DFT results

- Ge(111) with one F on each top Ge atom, etch step (*Ge)3GeF + NH3(g) → (*Ge)3Ge(NH2) + HF(g) (NH3 replacing F), 1.25 nm² slab cell: r2SCAN+rVV10 d(Ge–N) of the new bond in the product 1.82 angstrom